According to HSEsol, Ag3Mg8Al3S14 (space group P2_1) has a calculated VBM–CBM gap of 3.74 eV.
At the DFT-r2SCAN level, Ba2HgO3 (space group Pnma) shows a ΔEf of -1.99 eV/atom.
According to r2SCAN+rVV10, NiPoI6 (space group R3) has a calculated VBM–CBM gap of 1.67 eV.
At the DD-r2SCANH with spin-orbit coupling level, inverse spinel Zn2SnO4 (space group Imma) shows a calculated VBM–CBM gap of 3.87 eV.
According to DFT-r2SCAN, Cs2RbCoF6 (space group Fm-3m) has a ΔEf of -2.77 eV/atom.
According to DFT-PBE, La2GeTe (space group R-3m) has a ρ of 6.05 g/cc, a formation energy with respect to competing phases of -53 meV per atom, a cohesive energy of 4.93 eV/atom and a DOS at EF of 0.15 per eV per atom.
According to r2SCAN+U, Cr2MoO5(OH) (space group Pmn2_1) has a mean atomic volume of 9.7 Å3/atom.
According to r2SCAN+rVV10, Cs2NaTaTe4 (space group I-4) has a mean atomic volume of 45.2 Å3/atom.